Calculations on the aqueous oxidation of the Si-Si bond of Si(GeH3)2(OH)-SiH3 (a cluster model of SiGe) by H2O2 (3 further explicit waters, etchant at 1 mol/L, multistep oxidation) with PBE0-D3(BJ)/SMD//B3LYP-D4 (remark: this method missed its lab check; the change with temperature is unreliable) yield a log10 of the per-bond transition state theory rate in s⁻¹ at 80 °C in 1 M etchant of -3.2.
With ωB97M-V//ωB97X-D3(BJ), we obtain for the gas-phase dissociation i-C3F7CN⁻ (much stretched) → CF3CF(CF2)CN + F⁻ (parent molecule: heptafluoroisobutyronitrile) (remark: not checked against measurements) an energy of dissociation at 0 K of 3.22 eV.
Calculations on a slab of N-terminated rocksalt TiN(111) (3 atomic layers) sandwiched between two C11b MoSi₂(110) electrodes (listed from the bottom up, matched at 3:7:3 surface cells, strained by up to 0.8%, each crystal's close-packed rows turned from the last one's by 19° then 19°) with r2SCAN (remark: an idealized interface) yield an out-of-plane separation Δz between the adjoining surfaces of TiN and the lower MoSi₂ of 1.66 Å, a d_min(Si-N) between the bottom MoSi₂ and the TiN of 1.82 Å, a d_min(Si-Ti) between the bottom MoSi₂ and the TiN of 2.98 Å, a d_min(Mo-N) between the bottom MoSi₂ and the TiN of 2.13 Å and a d_min(Mo-Ti) between the bottom MoSi₂ and the TiN of 2.75 Å.
With B2GP-PLYP-D3(BJ)//ωB97X-D3(BJ), we obtain for the gas-phase dissociative electron attachment e⁻ + AsH(OMe) → As(OMe)⁻ + H (remark: not checked against measurements) a thermochemical reaction threshold ΔE(0 K) of 1.96 eV.
Calculations on polar orthorhombic (Pca21) HfO2 with Al on 12.5% of the cation sites and Nb on 12.5% of the cation sites (stress-free, one quasi-random Hf24Al4Nb4O64 cell, single domain, axis 1 the long one and 3 along the polarization as counted from fluorite) with PBEsol (remark: not checked against measurements) yield a second-order elastic constant C11 of 215 GPa, a second-order elastic constant C22 of 353 GPa, a second-order elastic constant C33 of 337 GPa, a second-order elastic constant C23 of 108 GPa, a second-order elastic constant C13 of 38 GPa and a second-order elastic constant C12 of 82 GPa.
Calculations on atomic Cl adsorbed on bare TiN(111), ending in Ti (coverage 1.08 per nm²) with r2SCAN+rVV10 (remark: this method missed its lab check; the slab's magnetism is unchecked; the slab's magnetism is probably much exaggerated) yield a binding energy to the surface (negative if bound) of -5.39 eV and an adsorption energy using one-half the total energy of free Cl₂ as the zero of -4.08 eV.
With HSE06, we obtain for a Si antisite on the C site in 4H-SiC (4H polytype, charge +1, spin 1/2, on the quasi-cubic site of C, about C1 symmetry, nucleus: Si with 3 C at 1.85 to 1.87 Å and 1 Si at 2.22 Å, 2.22 Å from the atom with the most spin) an atomic spin population (Voronoi partitioning) of 0.105 electrons, a s-orbital spin population in the atom's PAW sphere of 0.001 electrons, a spin-up minus spin-down p occupation in the atom's PAW sphere of 0.051 electrons and a Nd↑ − Nd↓ in the atom's PAW sphere of 0.014 electrons.
With RPBE-D3//r2SCAN+rVV10, we obtain for AsH₃ on an a-HfO₂ surface with an OH density of 6.7 nm⁻² (coverage 0.84 per nm², intact) (remark: not checked against measurements; one small patch, and a learned potential made the glass) a binding energy to the surface (negative if bound) of -0.52 eV.
With HSE06-D3(BJ)//r2SCAN+rVV10, we obtain for the reaction Si-H* + SiH3Me → Si-SiH2Me* + H2 (SiH3Me = methylsilane) on Si(110) slab with one H adsorbed on each Si atom of the top layer (1.25 nm² cell) (remark: not checked against measurements) a reaction energy from the separated reactants to the adsorbed products of -0.23 eV, a ΔE_rxn (separated reactants → separated products) of -0.16 eV and a gaseous product desorption energy of 0.06 eV.
Calculations on gaseous TeHI⁻ (doublet, anion of: hydridoiodotellurium) with ωB97X-D3(BJ) yield a mode 1 harmonic frequency (3 modes sorted low to high) of 111 1/cm, a mode 2 harmonic frequency (3 modes sorted low to high) of 328 1/cm and a mode 3 harmonic frequency (3 modes sorted low to high) of 2187 1/cm.
With ωB97X-D3(BJ), we obtain for the product complex of the gas-phase ligand exchange MoO2Br2 + Al(N(CH3)2)3 → MoO2(N(CH3)2)Br + Al(N(CH3)2)2Br (singlet) an entropy relative to the separated reactants at 298 K and 1 bar of -198.9 J/(mol K), a bond length d_Mo–N of the additional bond between the two reacting species of 2.21 Å, a Mayer bond order for the additional inter-reactant Mo-N bond of 0.59, a bond length d_O–Al of the additional bond between the two reacting species of 1.80 Å, a Mayer bond order for the additional inter-reactant O-Al bond of 0.78 and a Hirshfeld charge of the first reactant fragment of -0.22 e.
Calculations on (ethylcyclopentadienyl)(pyrrolyl)ruthenium adsorbed on a full inhibitor layer of bis(dimethylamino)dimethylsilane (bound by SiMe2(NMe2)2 → SiC6H17N2* + ½ H2; 1.9 per nm²), less one molecule per cell, on clean (0001) surface of ruthenium (1.57 nm² cell) with optB88-vdW//r2SCAN+rVV10 (remark: not checked against measurements) yield an E_ads of the molecule (negative = bound) of -1.57 eV.